Simulation summary

At the ωB97M-V//ωB97X-D3(BJ) level, gaseous Hf(OtBu)3 (name: tris(tert-butoxo)hafnium) shows a Hf 6s component of the MO hosting the attached electron after geometry relaxation of the anion of 46 %, a Hf 5d component of the MO hosting the attached electron after geometry relaxation of the anion of 44 %, an added-electron orbital character not attributable to occupied free-atom shells (geometry-optimized anion) of 5 % and an excess-electron orbital RMS radius (optimised anion) of 2.4 Å.